Simulation summary

According to r2SCAN+rVV10, Cs3As2Cl9 (R3m) has a crystallographic density D_x of 3.51 g/cm^3, an energy above the lowest-energy combination of other phases of 10 meV per atom and a cohesive energy of 3.04 eV/atom.
According to r2SCAN+rVV10, LiTlSnF6 (P312) has a volume per atom of 16.3 Å3/atom.
At the DFT-HSE06 level, ZnSO4 (F-43m) shows a magnetic moment of 0.00 μB per atom.
At the r2SCAN+U level, Ni2Fe2Tc2O9 (P-3c1) shows a calculated electronic band gap of 1.56 eV.
At the DFT-r2SCAN level, SrLa2Al2O7 (I4mm) shows a calculated E_g (direct) of 3.58 eV.
At the GW (G0W0 from r2SCAN) level, RbSm2Ag3Se5 (Cmcm) (remark: 4f levels left out) shows a calculated electronic band gap of 2.15 eV.
According to r2SCAN+rVV10, CrI2 (P63/mcm) has a magnetic moment of 1.33 μB per atom.
At the DD-r2SCANH with spin-orbit coupling level, chalcopyrite CuGaSe2 (I-42d) shows a calculated electronic band gap of 1.23 eV. In experiments on it, the band gap is 1.63 eV.
At the DFT-r2SCAN level, YPt2B (P6222) shows a calculated electronic band gap of 0.00 eV.
According to DFT-r2SCAN, MnFeS2 (P-42c) has a largest site-resolved magnetic moment of 4.08 μB, a J_s of 0.15 T and a min(E_non-FM) − E_FM of -278 meV per magnetic atom.
According to r2SCAN+U, Fe3O4 (Cm) has a calculated E_g (direct) of 0.55 eV.
At the DFT-r2SCAN level, LuTiSi (P4/nmm) shows a B_0 of 102 GPa.
At the DFT-HSE06 level, Rb2SnO2F2 (I4/mmm) shows a calculated electronic band gap of 2.75 eV.
According to PBE+U, Mn7V2O10 (P-1) has a crystallographic density D_x of 4.89 g/cm^3.
At the DFT-HSE06 level, Bi(OH)F2 (P212121) shows a calculated electronic band gap of 5.30 eV.
According to DFT-r2SCAN, U3P2S (P-3m1) has a magnetic moment of 1.35 μB per atom.
According to r2SCAN+U, Ni9O8F2 (C2/m) has a ΔE_f of -1.36 eV/atom.
According to DFT-HSE06, AuGaO2 (P63/mmc) has a calculated electronic band gap of 1.08 eV.
At the DFT-r2SCAN level, K2NiOsO6 (Fm-3m) shows a ΔE_f of -1.39 eV/atom.
According to r2SCAN+U, LiNiO2 (C2/c) has a crystallographic density D_x of 4.86 g/cm^3. In the lab, LiNiO2 (rhombohedral CsCl2I type, R-3m) shows a density of 4.81 g/cm³.
According to PBEsol+DMFT at 600 K with a fixed double counting, paramagnetic, Ti6Mn7H3 (R32) (double counting: fixed, kelvin: 600) has an energy gap from paramagnetic DMFT of 0.0 eV, a DMFT mass enhancement of 2.1, a DMFT Sommerfeld coefficient C_el/T per formula unit of 114.7 mJ/(mol K²), a largest long-lived local moment along one axis in paramagnetic DMFT of 1.2 μB and a highest DMFT-calculated instantaneous local moment along the quantization axis of 2.47 μB.
According to DFT-r2SCAN, CaUF6 (P21/m) (remark: the magnetic order is undecided) has a magnetic moment of 0.00 μB per atom.
According to DFT-HSE06, La(CN2)Cl (Pnma) has a calculated electronic band gap of 4.68 eV.
According to an optimally tuned hybrid (PBE-based), BaCS3 (Pnma) has a tuned short-range Hartree–Fock exchange fraction of 33.0 % and a spread of the Wannier function used for tuning of 4.42 Å².
According to HSEsol, CsAuBrCl2 (I4/mmm) has a magnetic moment of 0.00 μB per atom.
At the DFT-HSE06 level, Li4Ti3O8 (P2) shows a calculated electronic band gap of 3.84 eV.
At the r2SCAN+U level, FeVSb2O8 (Pmm2) shows a magnetic moment of 0.00 μB per atom.
According to DFT-r2SCAN, Tl2AlF5 (P4/mmm) has a clamped-ion permittivity ε_∞ computed with the r2SCAN functional of 2.64.
According to DFT-HSE06, Zn2SiO4 (I-42d) has a calculated electronic band gap of 4.74 eV. Experiment gives Zn2SiO4 (willemite, R-3) a band gap of 5.4 eV.
At the DD-r2SCANH level, MgCN2 (R-3m) shows a calculated electronic band gap of 6.72 eV.
According to r2SCAN+rVV10, Mn5Fe2S8 (C2) has a magnetic moment of 0.33 μB per atom.
According to DFT-r2SCAN, EuGaBS4 (I222) has a calculated E_g (direct) of 0.38 eV.